Simulation summary

When a stack of α-In2Se3 (fourfold side up), α-In2Se3 (fourfold side down) and α-In2Se3 (fourfold side down) (bottom to top) in AcBbA CaAbC BcCaB stacking (registry given bottom first, anions in caps) is calculated with optB86b-vdW (remark: not checked against measurements; rough, as the gap is nearly or fully closed; sensitive to the choice of valence shells), the interlayer binding energy (per interface) is 19.26 meV/Å².